Formula; Space group; Case; Functional; Remark; Result
Ni8Ga2Sb; C2/m; (001) slab, 10.9 Å film; HSEsol; -; N(E) within ~0.2 eV of E_F 0.465 states/eV per atom
LaIr2Ga2; P4/nmm; (100) slab, 4.3 Å film; r2SCAN meta-GGA; -; N(E) within ~0.2 eV of E_F 0.471 states/eV per atom
LuSn2; Cmcm; (001) slab, 4.3 Å film; r2SCAN meta-GGA; -; N(E) within ~0.2 eV of E_F 0.218 states/eV per atom
CoPt2Pd; P4/mmm; (110) slab, 3.8 Å film; r2SCAN meta-GGA; -; "N(E) within ~0.2 eV of E_F 1.081 states/eV per atom; maximum spin magnetic moment on a single atom 2.357 μ_B"
Sr2IrO3; Immm; (100) slab, 7.3 Å film; DFT (PBEsol); -; N(E) within ~0.2 eV of E_F 0.424 states/eV per atom
HfTa2Se6; C2/m; sheet, 2 layers; rVV10; -; N(E) within ~0.2 eV of E_F 0.543 states/eV per atom
Fe2CoNi3; P-3m1; (11-20) slab, 3.7 Å film; HSEsol; doubtful: the cells may be in different spin or electronic states, so their differences needn't come from the stated change; "N(E) within ~0.2 eV of E_F 0.213 states/eV per atom; spin polarisation near the Fermi level -15.68 %; maximum spin magnetic moment on a single atom 3.326 μ_B"
TaPt3Ni; C2/c; -; HSE06 hybrid DFT; -; N(E) within ~0.2 eV of E_F 0.548 states/eV per atom